Simulation summary

crystal  method  remark  300 K min. thermal conductivity (Cahill-Pohl) [W m⁻¹ K⁻¹]  high-temperature limit of the Cahill-Pohl minimum thermal conductivity [W m⁻¹ K⁻¹]  longitudinal acoustic (LA) sound velocity v_LA [km/s]  transverse acoustic velocity [km/s]
amorphous Al67La33 oxynitride with 38% N  r²SCAN+rVV10  a learned potential made the glass  1.1  1.2  6.12  3.25
melt-quenched amorphous Te-Sb-Ge (33 at.% Sb and 31 at.% Ge, balance Te)  r²SCAN+rVV10  a learned potential made the glass; its conductivities tend to be high  0.30  0.31  2.62  1.45